## amorphous SiO2 with 4.1 OH per nm², reaction O-[C5H13O2Si]* + Ru(EtCp)2 → O-Ru(EtCp)* + [C5H13O2Si]EtCp (Ru(EtCp)2 = bis(ethylcyclopentadienyl)ruthenium) at a full inhibitor layer of trimethoxy(propyl)silane (bound by Si(nPr)(OMe)3 + H* → SiC5H13O2* + CH4O; 2.8 per nm²), less one molecule per cell,, 1.45 nm² cell
rev-vdW-DF2//r²SCAN+rVV10 results
remark: not checked against measurements; from a constrained structure, not a true saddle; one patch of a glass that a learned potential made; the slab has a lower form
apparent barrier (transition state vs. separated reactants): 4.36 eV
barrier height measured from the adsorbed state: 5.11 eV

## W(110) (clean surface), reaction [C8H20NSi]* + Hf(NMe2)4 → NMe2* + [C8H20NSi]Hf(NMe2)3* (Hf(NMe2)4 = tetrakis(dimethylamido)hafnium) at a full inhibitor layer of butyl(dimethylamino)dimethylsilane (bound by SiMe2(nBu)(NMe2) → SiC8H20N* + ½ H2; 2.0 per nm²), less one molecule per cell,, 1.48 nm² periodic slab model
rev-vdW-DF2//r²SCAN+rVV10 results
remark: not checked against measurements; an unconfirmed saddle
apparent barrier (transition state vs. separated reactants): 1.46 eV
barrier height measured from the adsorbed state: 2.18 eV

## amorphous Al2O3 with 7.2 OH/nm², reaction [C2H5O]* + HfCl4 → Cl* + [C2H5O]HfCl3 at a full inhibitor layer of ethanol (bound by EtOH + OH* → C2H5O* + H2O; 5.4 per nm²), 1.11 nm² periodic slab model
HSE06-D3(BJ)//r²SCAN+rVV10 results
remark: not checked against measurements; from a constrained structure, not a true saddle; one patch of a glass that a learned potential made; the slab has a lower form
apparent barrier (transition state vs. separated reactants): -0.54 eV
barrier height measured from the adsorbed state: 0.48 eV

## Ru(0001) (clean surface), reaction [C7H5O]* + HfCp(NMe2)3 → NMe2* + [C7H5O]Hf(C5H5)(NMe2)2* (HfCp(NMe2)3 = (cyclopentadienyl)tris(dimethylamido)hafnium) at a full inhibitor layer of benzaldehyde (bound by benzaldehyde → C7H5O* + ½ H2; 2.5 per nm²), 1.57 nm² periodic slab model
rev-vdW-DF2//r²SCAN+rVV10 results
remark: not checked against measurements; a higher saddle may lie on the way; a surface atom is drawn up, over an unknown barrier; from a constrained structure, not a true saddle
apparent barrier (transition state vs. separated reactants): 1.50 eV
barrier height measured from the adsorbed state: 2.36 eV

## β-Si3N4(0001) with 6.0 OH and 6.0 NH per nm², reaction O-[C3H9Si]* + MoCl5 → O-MoCl4* + [C3H9Si]Cl at a full inhibitor layer of (dimethylamino)trimethylsilane (bound by SiMe3(NMe2) + H* → SiC3H9* + C2H7N; 2.0 per nm²), 1.50 nm² cell
rev-vdW-DF2//r²SCAN+rVV10 results
remark: not checked against measurements; from a constrained structure, not a true saddle; the slab has a lower form
apparent barrier (transition state vs. separated reactants): 1.73 eV
barrier height measured from the adsorbed state: 2.09 eV

## Cu(111) (clean surface), reaction [C2H5O]* + HfCp(NMe2)3 → NMe2* + [C2H5O]Hf(C5H5)(NMe2)2 (HfCp(NMe2)3 = (cyclopentadienyl)tris(dimethylamido)hafnium) at a full inhibitor layer of ethanol (bound by EtOH → C2H5O* + ½ H2; 4.7 per nm²), less one molecule per cell,, 1.48 nm² periodic slab model
r²SCAN+rVV10 results
remark: not checked against measurements; from a constrained structure, not a true saddle
apparent barrier (transition state vs. separated reactants): -0.12 eV
barrier height measured from the adsorbed state: 0.76 eV

## amorphous HfO2 with 6.7 OH/nm², reaction O-H* + HfCp2Me2 → O-Hf(C5H5)2Me* + CH4 (HfCp2Me2 = bis(cyclopentadienyl)dimethylhafnium) at a full inhibitor layer of aniline (bound by aniline + OH* → C6H6N* + H2O; 4.2 per nm²), 1.19 nm² periodic slab model
r²SCAN+rVV10 results
remark: not checked against measurements; from a constrained structure, not a true saddle; one patch of a glass that a learned potential made
apparent barrier (transition state vs. separated reactants): 5.23 eV
barrier height measured from the adsorbed state: 5.90 eV
shift of the transition-state energy by the inhibitor, inhibited less uninhibited surface, each at its best site: 5.67 eV